Cu2SiSe3 [Cc], (010)-oriented surface, 17.4 Å film | r2SCAN | E_vac − E_CBM 4.66 eV